Au2AlBSe4 (I-4) by DFT (r2SCAN) -> heat of formation -0.26 eV/atom
ZnGa2STe2Se (P1) by DFT (r2SCAN) -> heat of formation -0.62 eV/atom
ZrCo2P2 (P-3m1) by DFT-PBEsol -> heat of formation -1.04 eV/atom
BaLa2Cd (P4mm) by AM05 -> heat of formation -0.09 eV/atom